Computed values

8-formula-unit perovskite SrZrO3 cell containing 1 In in place of Zr and 1 H on interstitial sites, zero-stress geometry in P1, lowest-energy atomic arrangement found, axes chosen so that apc ≤ bpc ≤ cpc / r2SCAN+rVV10 (remark: not checked against measurements; the cell is polar, so this may be a frozen ferroelectric's response; includes local shifts around the defects) / ionic dipole moment per unit volume from formal charges: 2.0 μC/cm2
rutile-structured TiO2 with 2 scandium substituted for titanium and 1 missing oxygen atom per 8 formula units, lowest-energy configuration found, (101) film coherently strained to IrO2, space group P1, ideal rutile axes / GGA-PBEsol (remark: not checked against measurements; the film keeps a shear from its dopants' order; undoped rutile TiO2 comes out much too soft; includes local shifts around the defects) / ionic dipole moment per unit volume from formal charges: 7.6 μC/cm2
perovskite CaTiO3 with 2 K for Ca and 1 O vacancy in 8 formula units, lowest arrangement found, stress-free, space group Pm, pseudocubic axes a ≤ b ≤ c / r2SCAN+rVV10 (remark: not checked against measurements; the perovskite cell's tilts and polarity may come from its cation order; the cell is polar, so this may be a frozen ferroelectric's response; includes local shifts around the defects) / ionic dipole moment per unit volume from formal charges: 11.2 μC/cm2
Ca/Hf co-doped BaTiO3 perovskite (2 Ca replacing Ba and 2 Hf replacing Ti per 8 f.u.), stress-free SQS, one configuration, sp. gr. Cm, pseudocubic c ≥ b ≥ a / GGA-PBEsol (remark: not checked against measurements; the cell is polar, so this may be a frozen ferroelectric's response; its symmetry isn't settled; includes local shifts around the defects) / ionic dipole moment per unit volume from formal charges: 31.4 μC/cm2
perovskite CaTiO3 with 1 Cd for Ca in 8 formula units, stress-free, space group Pm, pseudocubic axes a ≤ b ≤ c / GGA-PBEsol (remark: not checked against measurements; the perovskite cell's tilts and polarity may come from its cation order; the cell is polar, so this may be a frozen ferroelectric's response; includes local shifts around the defects) / ionic dipole moment per unit volume from formal charges: 11.6 μC/cm2